First-principles data

hydrogenated a-C containing 36 atom % H (C96H54 supercell), one Kr atom, lowest-energy interstitial site of one cell, centre 2.79 Å from the nearest pristine host atom, shortest contact with the host Kr···H 2.81 Å, static configuration by r²SCAN+rVV10 (remark: the glass is a bond-switching model) -> guest harm. vib. freq. (highest, glass fixed) 60 cm⁻¹, harmonic vibrational frequency of the guest's 2nd highest mode with the glass atoms frozen 40 cm⁻¹, harmonic vibrational frequency of the guest's 3rd highest mode with the glass atoms frozen 40 cm⁻¹
low-k organosilicate glass (SiCOH) with a 1:1 CH3:Si ratio (Si22C22O33H66 supercell), one CH4 molecule, at rest in the lowest-energy site of one cell, centered 2.81 Å from the nearest atom of the pristine glass, shortest H–H contact 2.43 Å by r²SCAN+rVV10 (remark: the glass is a bond-switching model) -> 13th highest harmonic frequency from the guest-only partial Hessian 90 cm⁻¹, 14th highest harmonic frequency from the guest-only partial Hessian 80 cm⁻¹
densified glassy SiO2, one H2 molecule, single-cell bottleneck in a ring containing 6 silicon and 6 oxygen atoms, center-to-nearest-atom distance 1.82 Å in the pristine glass, closest approach 2.25 Å between H and O, evaluated at the transition state by r²SCAN+rVV10 (remark: the glass is a bond-switching model) -> guest harm. vib. freq. (highest, glass fixed) 4490 cm⁻¹, harmonic vibrational frequency of the guest's 2nd highest mode with the glass atoms frozen 870 cm⁻¹, harmonic vibrational frequency of the guest's 3rd highest mode with the glass atoms frozen 630 cm⁻¹, 4th highest harmonic frequency from the guest-only partial Hessian 580 cm⁻¹, 5th highest harmonic frequency from the guest-only partial Hessian 360 cm⁻¹
amorphous Si4O5N2, one NO molecule, at one cell's lowest site, centred 2.6 Å from the nearest atom of the undisturbed glass, closest contact N to O 2.75 Å, at rest by r²SCAN+rVV10 (remark: a learned potential made the glass; the search can miss sites where the gas takes an electron or reacts) -> guest harm. vib. freq. (highest, glass fixed) 1990 cm⁻¹, harmonic vibrational frequency of the guest's 2nd highest mode with the glass atoms frozen 240 cm⁻¹, harmonic vibrational frequency of the guest's 3rd highest mode with the glass atoms frozen 190 cm⁻¹, 4th highest harmonic frequency from the guest-only partial Hessian 170 cm⁻¹, 5th highest harmonic frequency from the guest-only partial Hessian 90 cm⁻¹, 6th highest harmonic frequency from the guest-only partial Hessian 70 cm⁻¹
organosilicate glass (SiCOH) with one methyl group to three Si (modelled as Si30C10O55H30), one N2 molecule, at one cell's lowest site, centred 3.24 Å from the nearest atom of the undisturbed glass, closest contact N to H 2.99 Å, at rest by r²SCAN+rVV10 (remark: the glass is a bond-switching model) -> guest harm. vib. freq. (highest, glass fixed) 2500 cm⁻¹, harmonic vibrational frequency of the guest's 2nd highest mode with the glass atoms frozen 90 cm⁻¹, harmonic vibrational frequency of the guest's 3rd highest mode with the glass atoms frozen 60 cm⁻¹, 4th highest harmonic frequency from the guest-only partial Hessian 40 cm⁻¹, 5th highest harmonic frequency from the guest-only partial Hessian 30 cm⁻¹
hydrogenated amorphous silicon carbon nitride (SiCN:H) with 21 at.% H (model composition Si46N32C26H28), one CH4 molecule, at rest in the lowest-energy site of one cell, centered 2.16 Å from the nearest atom of the pristine glass, shortest H–H contact 1.79 Å by r²SCAN+rVV10 (remark: the glass is a bond-switching model; for the intact gas, which may also react with the glass) -> guest harm. vib. freq. (highest, glass fixed) 3190 cm⁻¹, harmonic vibrational frequency of the guest's 2nd highest mode with the glass atoms frozen 3160 cm⁻¹, harmonic vibrational frequency of the guest's 3rd highest mode with the glass atoms frozen 3160 cm⁻¹, 4th highest harmonic frequency from the guest-only partial Hessian 3030 cm⁻¹, 5th highest harmonic frequency from the guest-only partial Hessian 1560 cm⁻¹, 6th highest harmonic frequency from the guest-only partial Hessian 1540 cm⁻¹
hydrogenated amorphous silicon carbon nitride (SiCN:H) with 39 at.% H (model composition Si36N22C28H54), one CH4 molecule, TS structure at one cell's bottleneck, ring: 12 Si, 5 C, 7 N, center to nearest atom of undisturbed glass: 1.4 Å, shortest contact: H–H 1.85 Å by r²SCAN+rVV10 (remark: the glass is a bond-switching model) -> guest harm. vib. freq. (highest, glass fixed) 3260 cm⁻¹, harmonic vibrational frequency of the guest's 2nd highest mode with the glass atoms frozen 3200 cm⁻¹, harmonic vibrational frequency of the guest's 3rd highest mode with the glass atoms frozen 3130 cm⁻¹, 4th highest harmonic frequency from the guest-only partial Hessian 3020 cm⁻¹, 5th highest harmonic frequency from the guest-only partial Hessian 1580 cm⁻¹, 6th highest harmonic frequency from the guest-only partial Hessian 1550 cm⁻¹
Si40O40N18C10H14 model of amorphous SiOCN with 11 at.% hydrogen, one N2 molecule, lowest-energy interstitial site of one cell, centre 2.97 Å from the nearest pristine host atom, shortest contact with the host N···H 2.47 Å, static configuration by r²SCAN+rVV10 (remark: the glass is a bond-switching model; for the intact gas, which may also react with the glass) -> guest harm. vib. freq. (highest, glass fixed) 2490 cm⁻¹, harmonic vibrational frequency of the guest's 2nd highest mode with the glass atoms frozen 120 cm⁻¹, harmonic vibrational frequency of the guest's 3rd highest mode with the glass atoms frozen 90 cm⁻¹, 4th highest harmonic frequency from the guest-only partial Hessian 60 cm⁻¹, 5th highest harmonic frequency from the guest-only partial Hessian 50 cm⁻¹, 6th highest harmonic frequency from the guest-only partial Hessian 40 cm⁻¹
SiO2 (amorphous, Si:OH = 6:1, model formula Si36O75H6), one NH3 molecule, lowest-energy interstitial site of one cell, centre 2.25 Å from the nearest pristine host atom, shortest contact with the host N···H 1.60 Å, static configuration by r²SCAN+rVV10 (remark: the glass is a bond-switching model) -> 7th highest harmonic frequency from the guest-only partial Hessian 520 cm⁻¹, 8th highest harmonic frequency from the guest-only partial Hessian 460 cm⁻¹, 9th highest harmonic frequency from the guest-only partial Hessian 260 cm⁻¹, 10th highest harmonic frequency from the guest-only partial Hessian 160 cm⁻¹, 11th highest harmonic frequency from the guest-only partial Hessian 110 cm⁻¹, 12th highest harmonic frequency from the guest-only partial Hessian 80 cm⁻¹
TiSi2O6 with an amorphous structure, one H2 molecule, saddle-point configuration at one model cell's migration bottleneck, inside a ring containing 3 Ti, 4 Si and 7 O, centre 2.05 Å from the nearest atom of the guest-free glass, minimum guest–host distance 2.15 Å (H–O) by r²SCAN+rVV10 (remark: a learned potential made the glass) -> guest harm. vib. freq. (highest, glass fixed) 4420 cm⁻¹, harmonic vibrational frequency of the guest's 2nd highest mode with the glass atoms frozen 710 cm⁻¹, harmonic vibrational frequency of the guest's 3rd highest mode with the glass atoms frozen 480 cm⁻¹, 4th highest harmonic frequency from the guest-only partial Hessian 350 cm⁻¹, 5th highest harmonic frequency from the guest-only partial Hessian 250 cm⁻¹
amorphous Si44N62H26 (a model of SiN:H at 20 at.% H concentration), one Xe atom, saddle-point configuration at one model cell's migration bottleneck, inside a ring containing 6 Si, 5 N and 1 H, centre 0.79 Å from the nearest atom of the guest-free glass, minimum guest–host distance 2.36 Å (Xe–H) by r²SCAN+rVV10 (remark: the glass is a bond-switching model; bonds of the glass change) -> guest harm. vib. freq. (highest, glass fixed) 220 cm⁻¹, harmonic vibrational frequency of the guest's 2nd highest mode with the glass atoms frozen 160 cm⁻¹
amorphous Si2N2O, one Ne atom, at one cell's lowest site, centred 2.56 Å from the nearest atom of the undisturbed glass, closest contact Ne to O 2.62 Å, at rest by r²SCAN+rVV10 (remark: a learned potential made the glass) -> guest harm. vib. freq. (highest, glass fixed) 170 cm⁻¹, harmonic vibrational frequency of the guest's 2nd highest mode with the glass atoms frozen 130 cm⁻¹, harmonic vibrational frequency of the guest's 3rd highest mode with the glass atoms frozen 100 cm⁻¹